Task: estimate the PBEsol on HSE06 geometries result for a pair made of tungsten at the hafnium position and sulfur at the oxygen position (W_{Hf}–S_{O}) in monoclinic hafnia (charge -1, spin 3/2, on the O site with 3 Hf at a mean 2.08 Å, about C1 symmetry, nucleus: Hf with 6 O at 2.09 to 2.21 Å and 1 S at 2.40 Å, 4.39 Å from the atom with the most spin).
Answer: Voronoi atomic spin population ρ 0.032 electrons

Q: What does r2SCAN+rVV10 give for Si(100)-(2×1):Br (one Br on each dimer atom) with 6.8 Br per nm² replaced by F (1.18 nm² supercell) (remark: from a provisional projection)?
A: The mean F-Si ICOHP for added F bonded to 1 Si is -8.17 eV and the mean fluorine–silicon bond order (ICOBI) for added fluorine bound to 1 Si is 0.67.

Task: estimate the HSE06 result for a pair made of an interstitial hydrogen atom and nitrogen at the oxygen position (H_{i}–N_{O}) in magnesia (charge +1, spin 1/2, about Cs symmetry, nucleus: O with 6 Mg at 2.07 to 2.16 Å, 2.93 Å from the atom with the most spin, mean of 2 alike).
Answer: p-projected spin magnetization within the atom's PAW sphere 0.055 electrons

Task: estimate the optB88-vdW//rev-vdW-DF2 result for SiH2I2* → SiHI2* + H* on I-precovered Co/Si-terminated CoSi(100) (5.1 I/nm²) (supercell area of 1.17 nm²) (remark: the same calculation in rev-vdW-DF2 missed its lab check on clean surfaces' barriers; the layer rearranges into a higher form than its reference, and a lower one may exist; the search may have missed a lower arrangement of the layer; any barrier to entering the layer is left out).
Answer: ETS − E(gas-phase reactant) 0.09 eV

Q: What does RPBE//rev-vdW-DF2 give for the reaction O2* → 2 O* on Ir(111) precovered with 1.9 (Cp) per nm² (1.61 nm² cell) (remark: the layer has a lower arrangement that the search missed; the clean surface's cell may differ in width)?
A: The ΔEa,app (covered − clean), with gas-phase reference states is -0.12 eV.

Task: estimate the r2SCAN+rVV10 result for the reaction Al-O + HCl → Al-Cl + H-O of one molecule with one Al-O bond in amorphous phase of LaAlO3 (at one 1.74 Å bond picked for a low transition state and for a low product, with the attacked Al bonded to 4 O, and the leaving O to 2 Al and 1 La at angles of 121° and 143° to the bond, in the product) (remark: a learned potential made the glass; other bonds change too; the molecule splits at another bond first; the attacked bond doesn't fully break).
Answer: interatomic distance from the attacked Al center to the leaving-group O 1.80 Å, distance of the molecule's chlorine atom from the attacked aluminum atom 2.78 Å, Cl(molecule)–H(transferred) distance 2.87 Å and leaving O–transferred H separation 1.07 Å

Task: estimate the r2SCAN+rVV10 result for a C atom (bonded to 3 H and C; one of 9 alike) of intact adsorbed Ga(tBu)3 on α-cristobalite SiO2 (101) with silanol number αOH = 4.9 nm⁻² (single silanols) (areal coverage of 0.61 per square nanometer).
Answer: shortest C–H bond 1.09 Å, max. C-H bond distance 1.10 Å, C-C bond distance 1.53 Å and Δz above the uppermost heavy atom of the adsorbate-free surface 2.8 Å

Task: estimate the optB86b-vdW on r2SCAN geometries result for Mn impurity in hafnium (P63/mmc) (remark: the same calculation in r2SCAN missed its lab check).
Answer: Q_int (equilibrium, from the most stable site) 1.21 eV

Task: estimate the optB88-vdW//rev-vdW-DF2 result for the reaction NH3* → NH2* + H* on Rh(211) precovered with 1.7 hfac per nm² (1.78 nm² cell, hfac: hexafluoroacetylacetonate) (remark: the same calculation in rev-vdW-DF2 missed its lab check on clean surfaces' barriers; the layer has a lower arrangement that the search missed; the search may have missed a lower arrangement of the layer).
Answer: forward barrier Ea,fwd, referenced to the adsorbed reactant 1.24 eV and transition-state energy relative to the separately adsorbed products 1.15 eV

Task: estimate the HSE06 result for ZrO2:(La,V) in the polar Pca2₁ phase, on 3.12% and 3.12% of cation sites respectively (zero stress, one Zr30LaVO64 special quasirandom structure (SQS)).
Answer: mean static k value at fixed strain 28.1, static relative permittivity εr along the long axis a at constant strain 21.9, b-axis static k value at fixed strain 31.4 and static dielectric constant parallel to the polarization axis c at constant strain 31.0

Task: estimate the r2SCAN+rVV10 result for EtSH adsorbed on bare α-Al2O3(1-102) (coverage 0.82 per nm², intact) (remark: not checked against measurements; at best metastable, as a reacted form is lower in r2SCAN+rVV10).
Answer: E_ads (negative for stable adsorption) -1.31 eV

Q: What does PBEsol give for the polar Pca2₁ phase of ZrO2 doped with N on 3.12% of anion sites and compensated by vacancies on 1.56% of O sites (biaxially strained (-2%) (001) film, Zr32O61N2 cell, single-domain reversal with O anions crossing the cation planes, through the Pbcm structure) (remark: not checked against measurements)?
A: The switching barrier Eb is 128.4 meV per formula unit, the energy difference between the reversed and initial states at fixed dopant positions is 17.5 meV per formula unit and the Psp (half the switching charge along c) is 65.3 μC cm⁻².

Task: estimate the harmonic transition-state theory on rev-vdW-DF2 result for CH3CH(CH2)CH3 elimination from surface-bound Al(CH3CH(CH2)CH3)3F, giving adsorbed Al(CH3CH(CH2)CH3)2F and adsorbed CH3CH(CH2)CH3, on Al-terminated D023 ZrAl3(110) (remark: this method missed its lab check on barriers).
Answer: 200 °C forward rate constant, log10(k/s⁻¹) 6.1, 300 °C forward rate constant, log10(k/s⁻¹) 7.3, 400 °C forward rate constant, log10(k/s⁻¹) 8.1 and base-10 logarithm of the per-site reverse rate constant in s⁻¹ at 300 °C and unit coverages 4.2

Task: estimate the DD-PBE0 on HSE06 geometries result for Ge on Si's site next to P on Si's site in β-Si3N4 (P63/m) (charge 0, spin 1/2, about C1 symmetry, nucleus: Ge with 4 N at 1.86 to 2.02 Å, part of the defect and with the most spin) (remark: this charge is never the stable one).
Answer: e²qQ/h of ⁷³Ge 30.1 MHz and Voronoi atomic spin population ρ 0.372 electrons

Q: What does LAK on r2SCAN geometries give for an O atom (bonded to 2 In and 1 Zn; to 2 In, 1 Ga and 1 Zn without the defect; 2.93 Å from the defect) at an O vacancy (charge 0; the missing O was bonded to 2 Ga and 1 Zn; nearest metals Ga at 1.3 Å, Zn at 1.9 Å, Ga at 2.7 Å, Zn at 2.8 Å and In at 3.4 Å) in amorphous In-Ga-Zn oxide (In:Ga:Zn = 2:1:2) (remark: such values missed their lab check; a learned potential made the glass; includes a lasting rearrangement of the glass)?
A: The C_Q(¹⁷O) is 4.41 MHz.

Task: estimate the LAK on r2SCAN geometries result for bulk AlP (F-43m) in which 3.12% of the phosphorus sites are occupied by germanium (impurity density 7.6×10²⁰ cm⁻³) (ordered doping, neutral -43m-symmetry centers, lattice parameters constrained to undoped r2SCAN values, excluding spin-orbit coupling) (remark: not checked against measurements; another form is close in energy, and other methods may prefer it; its carriers are neither clearly free nor bound; the valence band edge is ill-defined).
Answer: computed centre of gravity of the majority-spin impurity band in the band gap above the top of the valence band 0.13 eV, computed in-gap impurity band minimum above the VBM (majority spin) 0.00 eV, computed E_top − E_VBM of the majority-spin in-gap impurity band 0.26 eV, in-gap impurity band filling (majority spin) 100 %, Ge-projected weight of the in-gap impurity band (majority spin) 26 % and degree of localisation of the majority-spin in-gap impurity band on the atoms neighbouring Ge 13 %

Q: What does PBE0-D3(BJ)//ωB97X-D3(BJ) give for the gas-phase ion-pair formation e⁻ + Cu(acac)(py) → Cu(acac)⁻ + pyridine⁺ + e⁻ (acac: acetylacetonato, py: pyridine) (remark: not checked against measurements)?
A: The 0 K thermochemical threshold energy is 9.89 eV.

Task: estimate the LDA result for an uncharged 180° domain wall in a CuInP2S6-type monolayer of CuInP2Se6 (at +2% biaxial strain, started between two rows of mobile ions, two walls per 4 cells) (remark: not checked against measurements; the wall may be at a saddle, and functionals differ widely).
Answer: σDW (negative if stripe domains are more stable) -2.21 meV/Å, wall width from the steepest gradient between rows 5.7 Å and maximum polar displacement within a domain as a fraction of the single-domain value 1.02

Task: estimate the r2SCAN result for a Zn atom (bonded to 3 O at 1.86 to 2.09 Å) in gallium zinc oxide (amorphous, 1 Ga per 1 Zn) (quenched structure 6, no defects) (remark: such values missed their lab check; a learned potential made the glass).
Answer: ⁶⁷Zn NQCC (C_Q) 46.5 MHz and EFG tensor asymmetry 0.85

Task: estimate the HSE06 result for V_O + H near the Al2O3/GaN(0001) interface (Al2O3/GaN interface #1 (Ga-polar, (0001)), 1.1 Å on the amorphous Al2O3 side) (remark: one site in one model; includes a wider rearrangement of the stack; a lower structure may be missing; not checked against measurements).
Answer: Eb (>0 bound) vs. interstitial H at 5.1 Å in a-Al2O3, EF at mid-gap of GaN -0.84 eV

Task: estimate the r2SCAN result for an O atom (bonded to 2 Ga and 1 Zn; 2.78 Å from the defect) at an O vacancy holding one H (charge +1; as H on metal; the missing O was bonded to 2 Ga and 1 Zn; nearest metals Ga at 1.8 Å, Zn at 2.1 Å, Ga at 2.7 Å, Ga at 3.6 Å and Ga at 3.6 Å) in gallium zinc oxide (amorphous, 2 Ga per 1 Zn) (remark: not checked against measurements; a learned potential made the glass; without the cell's charged background, about 0.2 eV higher per unit of positive charge; with the core hole its sign may differ).
Answer: initial-state O 1s binding energy relative to the average for oxygen in the defect-free film -0.06 eV and initial-state O 1s core-level binding energy shift relative to the same atom in the defect-free structure -0.09 eV

Q: What does r2SCAN give for zirconium at the aluminum position (Zr_{Al}) in aluminum antimonide (in the q = +1 charge state)?
A: The Zr–Sb distance to the 4 nearest Sb neighbors is 2.81 Å and the Zr–Sb stretching force constant for the 4 nearest Sb neighbors is 6.7 eV/Å².

Task: estimate the r2SCAN+rVV10 result for layered hexagonal (held flat) GaN with Zn on 25% of the cation sites and W on 8.33% of the cation sites (stress-free, one quasi-random Ga32Zn12W4N48 cell) (remark: not checked against measurements).
Answer: a-axis lattice constant 3.338 Å and lattice parameter c 4.735 Å

Q: What does ωB97M-V/C-PCM//B3LYP-D4 give for the aqueous cleavage of the Ge-H bond of GeH3-H by F⁻ with NH4⁺ (direct mechanism with no adduct intermediate, 3 additional explicit waters, preformed etchant complex at 1 mol/L) (remark: this method missed its lab check; the change with temperature is unreliable; ωB97M-V's barriers for Ge and SiGe are far above those from measured etch rates)?
A: The common logarithm of the transition-state theory (TST) rate per bond per second with 1 molar pre-associated etchant at 80 °C is -10.4.

Task: estimate the r2SCAN result for a Zn atom (bonded to 4 O; 3.09 Å from the defect) at interstitial H (charge +1; as a hydroxyl; nearest metals Zn at 2.2 Å, Zn at 2.3 Å, Zn at 2.5 Å, Zn at 2.8 Å and Zn at 2.9 Å) in amorphous In-Zn oxide (In:Zn = 1:5) (remark: such values missed their lab check; a learned potential made the glass).
Answer: ⁶⁷Zn NQCC (C_Q) 22.6 MHz and EFG tensor asymmetry 0.42

Q: What does r2SCAN give for Ta at the coincidence interface of Rh(111) with O-terminated α-quartz SiO2(0001) (one solute atom per 0.81 nm², matched at 13:4 surface cells, rotated by 13.9°, SiO2 strained by -1.5% and -1.5%) (remark: not checked against measurements; an idealized interface, with no sites tried inside the SiO2; may depend strongly on the coverage)?
A: The impurity segregation energy from substitutional solution in bulk rhodium, energetically most favourable site (negative if bound) is -2.38 eV.

Task: estimate the r2SCAN result for an interstitial germanium atom (Ge_{i}) in Ta4N3 (I4/mmm) (vacancy-ordered rock-salt structure) (remark: not checked against measurements; the ideal crystal is unstable in this method).
Answer: E_sol(Ge) vs. bulk Ge 4.48 eV

Q: What does transition-state theory on HSE06//r2SCAN+rVV10 give for a single Pb adatom on a MoSe2 monolayer (remark: the same calculation in r2SCAN+rVV10 missed its lab check on barriers; the prefactor is assumed, and may be tenfold off)?
A: The per-path rate constant for hopping in the lowest-barrier direction at 25 °C is 1.9e+10 s⁻¹, the per-path rate constant for hopping in the lowest-barrier direction at 100 °C is 7.6e+10 s⁻¹ and the per-path rate constant for hopping in the lowest-barrier direction at 250 °C is 4e+11 s⁻¹.

Task: estimate the r2SCAN result for an O atom (bonded to 2 In and 2 Ga; 3.41 Å from the defect) at an O vacancy holding one H (charge -1; as H on metal; the missing O was bonded to 2 In and 1 Ga; nearest metals Ga at 1.9 Å, In at 2.1 Å, In at 2.3 Å, In at 3.2 Å and Ga at 3.3 Å) in indium gallium oxide (amorphous, 2 In per 1 Ga) (remark: such values missed their lab check; a learned potential made the glass; metals trap two of the electrons, and in HSE06 such forms are almost never as stable as charge +1).
Answer: C_Q(¹⁷O) -2.74 MHz and EFG tensor asymmetry 0.89

Task: estimate the rev-vdW-DF2 result for Zn in place of one Ti atom 3.8 Å below the Si/Ti-terminated Ti5Si3(0001) surface.
Answer: Δz of Zn from the topmost clean-surface atoms (positive outward) -3.79 Å, Zn displacement from the ideal lattice site 0.06 Å, minimum Zn–Si interatomic distance 2.60 Å, minimum Zn–Ti interatomic distance 2.60 Å, Zn Bader charge -0.06 e and maximum relaxation distance of any host atom 0.03 Å

Q: What does PBE0-D3(BJ)/SMD//B3LYP-D4 give for the cleavage of the Si–O bond in Si(CH2Cl)(CH3)2-OSiH3 (a model cluster for a silylated oxide or low-k dielectric) by aqueous HF2⁻ (3 additional explicit water molecules, 1 M etchant, associative mechanism) (remark: this method missed its lab check)?
A: The Gibbs free energy barrier at 25 °C (largest rise from the reactants or any preceding minimum) is 82.9 kJ/mol and the base-10 logarithm of the per-bond Eyring rate in s⁻¹ at 25 °C and an etchant concentration of 1 mol L⁻¹ is -1.7.

Q: What does PBEsol on rescaled r2SCAN geometries give for a free-standing 1.15 nm diameter [100] nanowire of PtAl2 (Fm-3m) (36 atoms per repeat, as Al24Pt12) (remark: not checked against measurements; partly reconstructed from the ideal cut)?
A: The E − E_bulk per atom at 0 K is 0.628 eV/atom and the excess energy normalized by the nominal surface area at 0 K is 1.70 J m-2.